{"compound": "a-InGaZnO₄", "system": "Ga atom (bonded to 5 O at 1.87 to 1.99 Å), pristine structure from quench run 2", "method": "r2SCAN with semicore states", "remark": "such values missed their lab check; a learned potential made the glass", "⁷¹Ga C_Q [MHz]": 11.4}
{"compound": "gas-phase reaction Ti(C5Me5)(OMe)3 + SiH4 → Ti(C5Me5)H(OMe)2 + SiH3(OMe)", "method": "ωB97M(2)//PBE0-D3(BJ)", "remark": "not checked against measurements", "ΔH_rxn at 298 K [kJ/mol]": 46.4}